| Crystal | Theory | Remark | Result |
|---|---|---|---|
| tetragonal CuInSe2(110) covered by monoclinic MgV2O6(001) | r²SCAN+rVV10 | - | work of separation per unit area 0.55 J/m²; shortest film–substrate distance 2.10 Å; interface dipole Δ -0.15 eV |
| orthorhombic GeS(001) covered by monoclinic Mg3P2O8(011) | r²SCAN+rVV10 | - | work of separation per unit area 0.20 J/m²; shortest film–substrate distance 2.79 Å; interface dipole Δ 0.08 eV |
| hexagonal ThIr5(10-10) covered by tetragonal W2B(001) | r²SCAN+rVV10 | - | work of separation per unit area 5.30 J/m²; shortest film–substrate distance 2.40 Å; contact potential difference Φ(W2B) − Φ(ThIr5) -0.37 eV |
| rhombohedral RbErO2(10-14) covered by cubic PbS(110) | r²SCAN+rVV10 | - | work of separation per unit area 0.56 J/m²; shortest film–substrate distance 2.36 Å; interface dipole Δ 1.82 eV |
| I4/mcm Ta2Ni(211) on F-43m CdTe(110) | r²SCAN+rVV10 | this method failed a lab check: work of separation | work of separation per unit area 1.99 J/m² |
| Pmn21 WTe2(001) on Pmmn TaNi3(010) | r²SCAN+rVV10 | - | work of separation per unit area 1.79 J/m²; shortest film–substrate distance 2.44 Å; contact potential difference Φ(WTe2) − Φ(TaNi3) -0.15 eV |
| hexagonal Ti(10-11) covered by cubic Ir(110) | r²SCAN+rVV10 | - | work of separation per unit area 6.77 J/m²; shortest film–substrate distance 2.39 Å; contact potential difference Φ(Ir) − Φ(Ti) 0.98 eV |
| hexagonal Ti5Si3(0001) covered by hexagonal Sr(0001) | r²SCAN+rVV10 | - | work of separation per unit area 1.99 J/m²; shortest film–substrate distance 3.24 Å; contact potential difference Φ(Sr) − Φ(Ti5Si3) -1.62 eV |